Computed values

Compound  Symmetry  System  Method  Average Bader charge of 2 La atoms 3.6 Å from the defect center [e]  Average Bader charge of 2 La atoms 4.3 Å from the defect center [e]  Bader charge on a single O atom at 4.5 Å from the defect centre [e]  Average Bader charge of 2 O atoms 5.4 Å from the defect center [e]  Bader charge on a single O atom at 6.3 Å from the defect centre [e]
hexagonal La2O3  P-3m1  zirconium on the lanthanum site next to yttrium on the lanthanum site, +1 charge state, on the oxygen site with 4 lanthanum neighbors between 2.37 and 2.45 Å  r2SCAN  2.09  2.09  -1.37  -1.39  -1.37